Computed values

Calculations on a tetragonal RuNiAl<sub>2</sub>(110) slab [P4/mmm, tetragonal] (4.2 Å thick) with PET-OMat-S (machine-learned potential) yield a surface energy of 2.0 J/m2.
With r²SCAN+SOC, we obtain for a rhombohedral Cs<sub>2</sub>ClBr(10-10) slab [R-3m, rhombohedral] (5.9 Å thick) (remark: doubtful: it includes the strain energy of another functional's geometry) a surface energy of 0.2 J/m2.
With r2SCAN, we obtain for the (100) surface of MgPb [Pmma] (10.7 Å film) (remark: doubtful: it includes the strain energy of another functional's geometry) a surface energy of 0.4 J/m2.
With PBE, we obtain for a hexagonal HfMoN<sub>2</sub>(11-20) slab [P-6m2, hexagonal] (5.5 Å thick) a surface energy of 1.0 J/m2.
Calculations on a hexagonal CrSi(11-20) slab [P6<sub>3</sub>/mmc, hexagonal] (4.2 Å thick) with PBE yield a surface energy of 0.9 J/m2.
Calculations on a hexagonal KMgAs(11-20) slab [P6<sub>3</sub>mc, hexagonal] (4.5 Å thick) with PBEsol yield a surface energy of 0.4 J/m2.
Calculations on an orthorhombic TaTiSi<sub>2</sub>(010) slab [Pmc2<sub>1</sub>, orthorhombic] (5.0 Å thick) with PBEsol yield a surface energy of 2.8 J/m2.
Calculations on an orthorhombic CoPd<sub>2</sub>Ni(110) slab [Pmm2, orthorhombic] (4.3 Å thick) with PBEsol yield a surface energy of 1.8 J/m2.
With PBE, we obtain for the (010) surface of Hf2CN [C2/m] (6.5 Å film) a surface energy of 3.2 J/m2.
Calculations on the (11-20) surface of Tl3Cl2I [P-6m2] (9.2 Å film) with MACE-MPA-0 (machine-learned potential) yield a surface energy of 0.1 J/m2.
With MACE-MPA-0 (machine-learned potential), we obtain for a monoclinic Ga<sub>6</sub>P<sub>5</sub>As(100) slab [C2, monoclinic] (5.9 Å thick) a surface energy of 0.8 J/m2.
With PBEsol, we obtain for the (111) surface of Pd [Fm-3m] (4.5 Å film) a surface energy of 1.7 J/m2. Experimentally, Pd (fcc, Fm-3m) has a mean surface energy of 2.1 J/m².
Calculations on the (110) surface of CuTlSe2 [I-42d] (4.1 Å film) with PBE (remark: doubtful: it includes the strain energy of another functional's geometry) yield a surface energy of 0.3 J/m2.
Calculations on an orthorhombic CoNi<sub>2</sub>Si<sub>6</sub>(001) slab [Immm, orthorhombic] (22.9 Å thick) with PBE yield a surface energy of 1.3 J/m2.
Calculations on an orthorhombic In<sub>2</sub>GaP<sub>3</sub>(100) slab [Imm2, orthorhombic] (6.0 Å thick) with PET-OMat-S (machine-learned potential) yield a surface energy of 0.6 J/m2.
With MACE-MPA-0 (machine-learned potential), we obtain for a L12 TaCo<sub>3</sub>(111) slab [Pm-3m, cubic] (4.1 Å thick) a surface energy of 2.5 J/m2.